## HfSbTe4 [C2/m], C2/m order with 67% unlike pairs
r2SCAN+D3(BJ) results
a-axis length: 15.04 Å
unit cell dimension b: 3.941 Å
unit-cell parameter c: 7.375 Å
D_calc: 7.042 g/cc
⟨dNN⟩: 2.902 Å